formula	space group	case	method	remark	result
monoclinic SSeW	Cm, no. 8	biaxially strained by -0.8% in the (100) plane	DFT-LDA	doubtful	electron effective mass 0.45 electron masses
tetragonal Al3Cu2Ir	P4mm, no. 99	at p = 1.5 GPa	SCAN	-	calculated band gap 0.00 eV
rhombohedral CdO3Zr	R3c, no. 161	-	SevenNet-0+D3(BJ) (machine-learned potential)	-	bulk modulus 162 GPa
orthorhombic Mg2O5Zn3	Imm2, no. 44	-	r2SCAN meta-GGA	-	hole mass (harmonic mean over directions) 1.242 m_e
rhombohedral CaHf4O8	R-3m, no. 166	-	DFT (PBEsol)	-	density 7.657 g/cm³; mean distance to the nearest neighbour 2.129 Å; lattice constant a 6.285 Å; lattice constant c 16.77 Å; mean distance from the Hf site to its 6 nearest neighbours 2.124 Å
tetragonal FeLa2O6Si	P4/mmm, no. 123	-	DFT (PBEsol)	-	formation energy -2.82 eV per atom
tetragonal MoRu3Ti2	P4/mmm, no. 123	-	PET-OMAD-S (machine-learned potential)	-	volume 14.2 Å³ per atom
Mg2ScSbO2	I4/mmm	at 4 GPa	DFT (PBEsol)	-	density of states within about 0.2 eV of the Fermi level 0.025 states/eV per atom
tetragonal HfO4Zr	P-4m2, no. 115	-3% axial strain in the [001] direction	r2SCAN meta-GGA	-	calculated band gap 4.40 eV
monoclinic GePt8Si7	Pm, no. 6	ε_biax = -2.25% in the (010) plane, all other strains zero	r2SCAN meta-GGA	-	density of states within about 0.4 eV of the Fermi level 0.218 states/eV per atom; energy relative to the unstrained cell 21.80 meV/atom; mean in-plane stress, positive in tension -10.41 GPa
rhombohedral C2HfN3Nb4	R3m, no. 160	-	DFT (PBE)	-	volume 11.3 Å³ per atom
tetragonal ClCsIRb	P4mm, no. 99	ε_biax = -3.6% in the (001) plane, all other strains zero	MACE-MPA-0 (machine-learned potential)	-	energy relative to the unstrained cell 14.10 meV/atom; mean in-plane stress, positive in tension -1.403 GPa
rhombohedral Ge2O6TiZr	R3m, no. 160	+1.2% axial strain in the [0001] direction	DFT (PBE)	-	volume 13.8 Å³ per atom
rhombohedral Al3As5In2	R3m, no. 160	-	DFT (PBEsol)	-	electron effective mass 0.06 electron masses
Hg6S5Se	P3m1	-	SevenNet-0 (machine-learned potential)	-	volume 27.7 Å³ per atom
orthorhombic HfN6Nb5	Cmmm, no. 65	-	DFT (PBE)	-	formation energy -1.13 eV per atom
VNbCN	P3m1	+3% biaxial strain in the (11-20) plane	PET-OMat-S (machine-learned potential)	-	volume 10.4 Å³ per atom
Sn2GeSi3N8	Pm	-	r2SCAN meta-GGA	-	volume 12.4 Å³ per atom
MoReS4	-	sheet	WC	-	density of states within about 0.2 eV of the Fermi level 0.552 states/eV per atom
trigonal LaNdO3	P3m1, no. 156	biaxially strained by +1% in the (0001) plane	DFT (PBE)	-	largest spin moment on one atom 2.800 μB; energy relative to the unstrained cell 2.041 meV/atom; mean in-plane stress, positive in tension 2.177 GPa
rhombohedral PbSTeZn	R3m, no. 160	-	DFT (PBEsol)	-	calculated band gap 0.48 eV
monoclinic AlN2O8Sc	C2, no. 5	-	DFT (PBE)	-	formation energy -1.12 eV per atom
monoclinic C3HfTa2	P2_1/m, no. 11	-	r2SCAN meta-GGA	-	density of states within about 0.4 eV of the Fermi level 0.259 states/eV per atom; energy relative to the P2/m order -10.18 meV/atom
tetragonal Ca2NbO6Sc	P4/mmm, no. 123	-	DFT (PBEsol)	doubtful	hole mass (harmonic mean over directions) 0.720 m_e